DFT results

formula; space group; theory; result
Pd-Ag-Au compound PdAg6Au5; Immm, orthorhombic; DFT-r2SCAN; volume per atom 17.1 Å³/atom
calcium tungsten oxide Ca2WO5; C2, monoclinic; DFT-r2SCAN; "5d orbital population per W atom (occupied states) 3.1; VBM-referenced center of mass of the occupied W 5d partial DOS -4.01 eV; 2p orbital population per O atom (occupied states) 5.0; VBM-referenced center of mass of the occupied O 2p partial DOS -2.03 eV"
TlZnP3O9; Pbcm, orthorhombic; DFT-r2SCAN; "average Bader charge of Tl 0.87 e; average Bader charge of Zn 1.49 e; average Bader charge of P 3.87 e; average Bader charge of O -1.55 e"
Zr2Ti2SbAs; I4mm; DFT-r2SCAN; DOS at the Fermi level 0.52 per eV per atom
C12H10Li2O6; C2/c, monoclinic; r2SCAN+rVV10; "electric field gradient V_zz at Li 0.116 ×10²¹ V/m²; electric field gradient asymmetry η at the lithium nucleus 0.26; abs(C_Q) for Li 0.112 MHz; highest-frequency Li NQR line 0.056 MHz"
KCu2H3Se2O10; C2/m; r2SCAN shifted to the HSE06 gap; "E_onset (direct absorption, α = 1/μm) 3.98 eV; calculated absorption threshold measured from the band-gap energy 0.10 eV; E_onset (direct absorption, α = 10/μm) 4.39 eV; optical absorption coefficient for vertical transitions at a wavelength of 589 nm 0.00 per μm; ideal solar cell efficiency η (thickness L = 0.5 μm, direct absorption) 0.0 %"
La-Ti-Pt-Zn compound LaTiPt2Zn; I-4m2, tetragonal; DFT-r2SCAN; "unscreened plasma frequency 3.29 eV; Fermi velocity v_F (rms) 3.04 ×10⁵ m/s; product of resistivity and mean free path 15.4 ×10⁻¹⁶ Ω m²; minimum plasma frequency 2.17 eV; largest principal plasma frequency 3.73 eV; figure of merit ρλ along the optimal transport axis 12.4 ×10⁻¹⁶ Ω m²"
Ba3P2O2S6; P-3m1, trigonal; DFT-HSE06; calculated E_gap 3.06 eV